layered hexagonal (held flat) AlN with Ca on 25% of the cation sites and Ti on 25% of the cation sites, stress-free, one quasi-random Al24Ca12Ti12N48 cell
functional: r2SCAN+rVV10
remark: not checked against measurements
energy relative to the wurtzite phase: 135.6 meV per formula unit